Simulation summary

SrAg2SnS4 [I222] by r2SCAN → largest longitudinal e 0.07 C/m², largest longitudinal d 2.5 pC/N, largest shear d 9.6 pC/N, size of hydrostatic d 0.0 pC/N, largest longitudinal g 19.6 mV m/N, largest thickness coupling k2 0.1 %
α′-Ga2S3 [Cc, monoclinic] by r2SCAN → largest longitudinal e 0.20 C/m², largest longitudinal d 3.3 pC/N, largest shear d 5.9 pC/N, size of hydrostatic d 1.3 pC/N, largest longitudinal g 43.4 mV m/N, largest thickness coupling k2 0.7 %
orthorhombic BiO2 [Pmc2_1, orthorhombic] by r2SCAN → largest longitudinal e 0.31 C/m², largest longitudinal d 10.4 pC/N, largest shear d 22.1 pC/N, largest longitudinal g 85.6 mV m/N, largest shear thickness coupling k2 3.3 %, largest clamped film e31f 0.30 C/m²
low-temperature GeS2 [Fdd2, orthorhombic] by r²SCAN+rVV10 and r²SCAN → largest longitudinal e 0.09 C/m², largest longitudinal d 3.3 pC/N, largest shear d 8.7 pC/N, size of hydrostatic d 2.5 pC/N, largest longitudinal g 52.4 mV m/N, largest thickness coupling k2 0.4 %
tetragonal KAg2PS4 [I-42m, tetragonal] by r2SCAN → largest longitudinal e 0.10 C/m², largest longitudinal d 2.5 pC/N, largest shear d 4.8 pC/N, size of hydrostatic d 0.0 pC/N, largest longitudinal g 30.1 mV m/N, largest thickness coupling k2 0.2 %
tetragonal CH3LaO7S [P4_3, tetragonal] by r²SCAN+rVV10 and r²SCAN → largest longitudinal e 0.42 C/m², largest longitudinal d 4.7 pC/N, size of hydrostatic d 3.9 pC/N, largest longitudinal g 68.6 mV m/N, largest thickness coupling k2 2.7 %, largest clamped film e31f 0.27 C/m²
hexagonal ordered Ga0.5Al0.5Te [P-6m2, hexagonal] by r²SCAN+rVV10 and r²SCAN → largest longitudinal e 0.11 C/m², largest longitudinal d 1.8 pC/N, largest shear d 3.7 pC/N, size of hydrostatic d 0.0 pC/N, largest longitudinal g 19.2 mV m/N, largest thickness coupling k2 0.1 %
tetragonal SrLaCrO4 [I4mm, tetragonal] by r²SCAN+U and HSE06 → largest longitudinal e 0.56 C/m², largest longitudinal d 2.5 pC/N, largest shear d 4.7 pC/N, size of hydrostatic d 0.3 pC/N, largest longitudinal g 18.0 mV m/N, largest thickness coupling k2 0.7 %
orthorhombic Ag2CdSiSe2S2 [Fmm2, orthorhombic] by r2SCAN → largest longitudinal e 0.29 C/m², largest longitudinal d 8.1 pC/N, largest shear d 16.2 pC/N, size of hydrostatic d 0.1 pC/N, largest longitudinal g 90.7 mV m/N, largest thickness coupling k2 1.2 %
tetragonal Zn3BeO4 [I-42m, tetragonal] by r2SCAN → largest longitudinal e 0.85 C/m², largest longitudinal d 4.8 pC/N, largest shear d 8.5 pC/N, size of hydrostatic d 0.0 pC/N, largest longitudinal g 57.2 mV m/N, largest thickness coupling k2 3.2 %
Ba2YInTe5 [Cmc21] by r²SCAN+rVV10 and r²SCAN → largest longitudinal e 0.16 C/m², largest longitudinal d 4.3 pC/N, largest shear d 9.8 pC/N, size of hydrostatic d 4.3 pC/N, largest longitudinal g 34.9 mV m/N, largest thickness coupling k2 0.4 %
rhombohedral YBiSe3 [R3m, rhombohedral] by r²SCAN+rVV10 and r²SCAN → largest longitudinal e 0.84 C/m², largest longitudinal d 12.5 pC/N, largest shear d 20.8 pC/N, size of hydrostatic d 16.3 pC/N, largest longitudinal g 124 mV m/N, largest thickness coupling k2 8.5 %
monoclinic MgP3O9 [Cc, monoclinic] by r²SCAN and HSE06 → largest longitudinal e 0.35 C/m², largest longitudinal d 4.0 pC/N, largest shear d 10.1 pC/N, size of hydrostatic d 9.1 pC/N, largest longitudinal g 39.1 mV m/N, largest thickness coupling k2 1.7 %
triclinic Li3Nb4O12 [P1, triclinic] by r²SCAN and HSE06 → largest longitudinal e 5.07 C/m², largest longitudinal d 50.4 pC/N, largest shear d 108 pC/N, size of hydrostatic d 10.6 pC/N, largest longitudinal g 92.5 mV m/N, largest thickness coupling k2 36.2 %
tetragonal SrCaZn2F8 [I-4, tetragonal] by r2SCAN → largest longitudinal e 0.17 C/m², largest longitudinal d 3.6 pC/N, largest shear d 8.1 pC/N, size of hydrostatic d 0.0 pC/N, largest longitudinal g 34.8 mV m/N, largest thickness coupling k2 0.3 %
cubic Na3SbSe4 by r²SCAN+rVV10 and r²SCAN → largest longitudinal e 0.86 C/m², size of hydrostatic d 0.0 pC/N, largest longitudinal g 412 mV m/N, largest thickness coupling k2 17.9 %, largest clamped film e31f 1.28 C/m²
rhombohedral ScSbSe3 [R3m, rhombohedral] by r²SCAN+rVV10 and r²SCAN → largest longitudinal e 1.50 C/m², largest longitudinal d 20.5 pC/N, largest shear d 38.2 pC/N, size of hydrostatic d 19.4 pC/N, largest longitudinal g 124 mV m/N, largest thickness coupling k2 11.1 %
hexagonal Ba3InRuIrO9 [P6_3mc, hexagonal] by r²SCAN and HSE06 → largest longitudinal e 0.19 C/m², size of hydrostatic d 0.1 pC/N, largest thickness coupling k2 0.1 %, largest clamped film e31f 0.52 C/m², largest harvesting figure 1.4 GPa
orthorhombic Sr5(BO3)3Cl [C222_1, orthorhombic] by r2SCAN → largest longitudinal e 0.20 C/m², size of hydrostatic d 0.0 pC/N, largest thickness coupling k2 0.4 %, largest clamped film e31f 0.64 C/m², largest harvesting figure 4.5 GPa
Ni2VO3(PO4) [Cm] by r²SCAN+U and HSE06 → largest longitudinal e 1.42 C/m², largest longitudinal d 8.7 pC/N, largest shear d 12.1 pC/N, size of hydrostatic d 3.2 pC/N, largest longitudinal g 65.3 mV m/N, largest thickness coupling k2 6.9 %
monoclinic Cd2Zn2TeSe3 [C2, monoclinic] by r²SCAN+rVV10 and r²SCAN → largest longitudinal e 0.15 C/m², largest longitudinal d 2.6 pC/N, largest shear d 4.4 pC/N, size of hydrostatic d 0.3 pC/N, largest longitudinal g 29.1 mV m/N, largest thickness coupling k2 0.3 %
orthorhombic LaAsS3 [Pna2_1, orthorhombic] by r2SCAN → largest longitudinal e 0.45 C/m², largest longitudinal d 13.2 pC/N, largest shear d 26.9 pC/N, size of hydrostatic d 2.5 pC/N, largest longitudinal g 71.8 mV m/N, largest thickness coupling k2 1.8 %
Be2SnSiAs4 [I-4] by r2SCAN → largest longitudinal e 0.13 C/m², largest longitudinal d 1.0 pC/N, largest shear d 1.7 pC/N, size of hydrostatic d 0.0 pC/N, largest longitudinal g 9.2 mV m/N, largest thickness coupling k2 0.1 %
orthorhombic ordered Sr0.5Ca1.5Si [Pmc2_1, orthorhombic] by r2SCAN → largest longitudinal e 0.34 C/m², largest longitudinal d 6.4 pC/N, largest shear d 11.0 pC/N, size of hydrostatic d 1.4 pC/N, largest longitudinal g 27.0 mV m/N, largest thickness coupling k2 0.6 %
monoclinic Cu2CdSiSeS3 [Cm, monoclinic] by r2SCAN → largest longitudinal e 0.33 C/m², largest longitudinal d 3.9 pC/N, largest shear d 7.8 pC/N, size of hydrostatic d 0.6 pC/N, largest longitudinal g 44.5 mV m/N, largest thickness coupling k2 0.9 %
triclinic Mg2SnVO6 [P1, triclinic] by r²SCAN+U and HSE06 → largest longitudinal e 2.39 C/m², largest longitudinal d 11.9 pC/N, largest shear d 14.3 pC/N, size of hydrostatic d 4.5 pC/N, largest longitudinal g 57.0 mV m/N, largest thickness coupling k2 10.2 %
monoclinic Cu3TaTeSe2S [Cm, monoclinic] by r2SCAN → largest longitudinal e 0.18 C/m², largest longitudinal d 3.8 pC/N, largest shear d 6.0 pC/N, size of hydrostatic d 1.8 pC/N, largest longitudinal g 60.6 mV m/N, largest thickness coupling k2 0.8 %
SrSi7N10 [Pc] by r2SCAN → largest longitudinal e 1.20 C/m², largest longitudinal d 4.0 pC/N, largest shear d 4.2 pC/N, size of hydrostatic d 4.9 pC/N, largest longitudinal g 17.8 mV m/N, largest thickness coupling k2 2.2 %
orthorhombic BaCu2HfS4 [I222, orthorhombic] by r2SCAN → largest longitudinal e 0.10 C/m², largest longitudinal d 2.3 pC/N, size of hydrostatic d 0.0 pC/N, largest longitudinal g 17.7 mV m/N, largest thickness coupling k2 0.3 %, largest clamped film e31f 0.50 C/m²
cubic Co3MnS4 [P-43m, cubic] by r²SCAN+U and HSE06 → largest longitudinal e 0.27 C/m², largest longitudinal d 5.9 pC/N, largest shear d 10.3 pC/N, size of hydrostatic d 0.0 pC/N, largest longitudinal g 83.7 mV m/N, largest thickness coupling k2 1.5 %
La13Gd3O24 [C2] by r²SCAN and HSE06 → largest longitudinal e 0.08 C/m², largest longitudinal d 0.5 pC/N, largest shear d 0.9 pC/N, size of hydrostatic d 0.4 pC/N, largest longitudinal g 3.2 mV m/N, largest thickness coupling k2 0.0 %
tetragonal ordered Mg0.5Cd0.5S [P-4m2, tetragonal] by r2SCAN → largest longitudinal e 0.35 C/m², largest longitudinal d 6.2 pC/N, largest shear d 11.4 pC/N, size of hydrostatic d 0.0 pC/N, largest longitudinal g 88.5 mV m/N, largest thickness coupling k2 1.8 %